First-principles data

Compound; Symmetry; System; Method; Remark; Formation energy [eV per atom]; measured
Zn3CdSnSiO8; R3m; -; DFT (PBE); doubtful: it includes the strain energy of another functional's geometry; -1.53; -
Mn3Co2Ni; P-3m1; -; SevenNet-0 (machine-learned potential); -; -0.02; -
Ni2NBr; P-4m2; -; DFT (PBEsol); -; 0.12; -
lead sulphide; Cmcm; -; DFT (PBEsol); doubtful: it includes the strain energy of another functional's geometry; -0.53; PbS (Fm-3m): formation enthalpy = -98.32 kJ/mol (single crystal, 298.15 K)
aluminum nitride; P6_3/mmc; started as NiAs type; DFT (PBE); -; -1.09; AlN (hexagonal, P63mc): formation enthalpy = -318 kJ/mol (298 K)
germanium tetrahydride; Cmcm; -; DFT (PBEsol); -; 0.27; -
Ba2SrSn3O9; P4/mmm; -; r2SCAN meta-GGA; -; -2.49; -
InGaAl2Sb4; Cm; -; DFT (PBE); -; -0.15; -
Rb2MoPAs; Immm; -; DFT (PBEsol); -; 0.05; -
Ba2CaSi6; P-3m1; -; DFT (PBEsol); -; -0.40; -
TlPbBr3; Pm-3m; -; revPBE+D3(BJ); -; -1.08; -
Zr4Mo5Mn3; P6_3/mmc; -; DFT (PBE); -; -0.13; -
ScLuIn2O6; P-3m1; -; WC; doubtful: it includes the strain energy of another functional's geometry; -2.57; -
ScLiZr2O6; I-42m; -; DFT (PBEsol); -; -3.10; -
Ge3Hf3N8; Pm; -; DFT (PBEsol); doubtful; -0.77; -
Ru2Cu3Al5; P4/mmm; -; DFT (PBEsol); doubtful: it includes the strain energy of another functional's geometry; -0.41; -
GeBi2Te4; I-4m2; -; PW91; doubtful: it includes the strain energy of another functional's geometry; -0.05; GeBi2Te4 (R-3m): formation enthalpy = -114 kJ/mol
AuCuCo2As2; P-4m2; -; DFT (PBE); -; 0.15; -
NiAs-type SnCu; -; -; MACE-MPA-0 (machine-learned potential); -; -0.02; -
Ge2SbGaTe5; P3m1; -; DFT-LDA; -; -0.11; -
Ta3Mo2CrN6; C2/m; -; DFT (PBEsol); doubtful: it includes the strain energy of another functional's geometry; -0.90; -
AuCuSn2; P-3m1; -; DFT-LDA; -; -0.17; -
GeInGaSe4; I-4m2; -; r2SCAN meta-GGA; doubtful: it includes the strain energy of another functional's geometry; -0.33; -
HZO; R-3m; -; revTPSS; doubtful: it includes the strain energy of another functional's geometry; -3.46; -